Simulation summary

Calculations on Fe3 Ni3 Pt2 (R3m) with PET-OMat-S (machine-learned potential) yield a formation enthalpy of -0.02 eV per atom.

Calculations on Be2 Se2 Te3 Zn3 (R3m) with PET-OMat-S (machine-learned potential) yield a formation enthalpy of -0.49 eV per atom.

Calculations on Ba3 Mg1 Se9 Ta2 (P-3m1) with DFT (PBEsol) yield a formation enthalpy of -1.25 eV per atom.

Calculations on ordered Ge0.9Sn0.1 (I-4) with r2SCAN meta-GGA yield a formation enthalpy of 0.02 eV per atom.

Calculations on NiAuAl4 (P3m1) with r2SCAN meta-GGA yield a formation enthalpy of -0.21 eV per atom.

With HSE06 hybrid DFT, we obtain for Co1 Si1 Ta1 (Pnma) (remark: doubtful: it includes the strain energy of another functional's geometry) a formation enthalpy of -0.61 eV per atom.

With PET-OMat-S (machine-learned potential), we obtain for P1 Sn1 Zr2 (P63/mmc) a formation enthalpy of -1.00 eV per atom.

Calculations on Fe3 Ge2 La1 (P63/mmc) (ferromagnetic order) with DFT-LDA (remark: doubtful: it includes the strain energy of another functional's geometry) yield a formation enthalpy of -0.38 eV per atom.

With PET-OMAD-S (machine-learned potential), we obtain for Nb1 S2 (Pa-3) (remark: doubtful: it includes the strain energy of another functional's geometry) a formation enthalpy of -0.69 eV per atom. Experiment gives Nb1 S2 (phase not stated) a formation enthalpy of -356 kJ/mol, or -1.23 eV/atom (298.15 K).

Calculations on O11 Sc2 Si4 (P-1) with r2SCAN+rVV10 (remark: doubtful: it includes the strain energy of another functional's geometry) yield a formation enthalpy of -3.19 eV per atom.

With r2SCAN meta-GGA, we obtain for Co1 H1 O3 Sr2 (Immm) a formation enthalpy of -2.04 eV per atom.

Calculations on LaSrO2Br (I4mm) with PBEsol+D3 (remark: doubtful: it includes the strain energy of another functional's geometry) yield a formation enthalpy of -3.02 eV per atom.

With r2SCAN meta-GGA, we obtain for Ru1 Sc6 Te2 (P-62m) a formation enthalpy of -0.81 eV per atom.

Calculations on ordered Mg0.5Cd0.25Zn0.25O (Pm) with DFT (PBEsol) yield a formation enthalpy of -1.96 eV per atom.

Calculations on In1 Sb4 Sc1 Y2 (I-4m2) with PET-MAD-S 1.6 (machine-learned potential) yield a formation enthalpy of -0.92 eV per atom.

Calculations on Cd3 Pb1 S2 Se2 (R3m) with BLYP (remark: doubtful: it includes the strain energy of another functional's geometry) yield a formation enthalpy of -0.59 eV per atom.

Calculations on C2 Cd1 N2 Se2 (P21/c) with PBEsol+D3(BJ) (remark: doubtful: it includes the strain energy of another functional's geometry) yield a formation enthalpy of 0.37 eV per atom.

Calculations on Cu9 Pd2 Pt1 (I4/mmm) (I4/mmm chemical order, 67% hetero-pairs) with DFT (PBEsol) yield a formation enthalpy of -0.11 eV per atom.

Calculations on ordered LiCNSe0.5S0.5 (Pm) with PBEsol+D3(BJ) (remark: doubtful: it includes the strain energy of another functional's geometry) yield a formation enthalpy of -0.26 eV per atom.

With r2SCAN meta-GGA, we obtain for As1 Fe1 Ir1 La1 P1 (C222) a formation enthalpy of -0.81 eV per atom.

Calculations on Ca1 O4 Pb3 (Cmmm) with r2SCAN meta-GGA yield a formation enthalpy of -1.58 eV per atom.

Calculations on Pt5Cu2Al7 (Cmmm) with AM05 (remark: doubtful: it includes the strain energy of another functional's geometry) yield a formation enthalpy of -0.76 eV per atom.

Calculations on SrBi2HfO6 (R3) with DFT-LDA (remark: doubtful: it includes the strain energy of another functional's geometry) yield a formation enthalpy of -2.50 eV per atom.

With MS-B86bl, we obtain for Au2 In2 Sb1 Sn1 (R3m) a formation enthalpy of -0.20 eV per atom.